Crystal  System  Theory  Remark  Result
CF3COOH on a-SiO2 with 2.1 Me3SiO and 2.1 OH per nm²  not dissociated, surface concentration 0.69E14 cm-2  r2SCAN+rVV10  one small patch, and a learned potential made the glass; the surface is metastable, as it has a lower form; at best metastable, as a reacted form is lower in r2SCAN+rVV10  shortest hydrogen bond (O-H···O, from the adsorbate's H to the acceptor) 1.77 Å; largest change in C-O bond length on adsorption -0.023 Å; largest change in O-H bond length on adsorption 0.021 Å; largest change in C-F bond length on adsorption 0.020 Å
amorphous InGaZnO4 of low density (5.53 g/cm³)  O atom (bonded to 1 In, 1 Ga and 1 Zn; 2.84 Å from the defect) at interstitial H (charge -1; as H on metal; nearest metals Zn at 1.6 Å, Zn at 1.7 Å, In at 3.2 Å, In at 3.4 Å and Zn at 3.4 Å)  r2SCAN  such values missed their lab check; a learned potential made the glass; usually not the lowest form at this charge  quadrupole coupling C_Q of ¹⁷O 5.01 MHz; field-gradient asymmetry η 0.86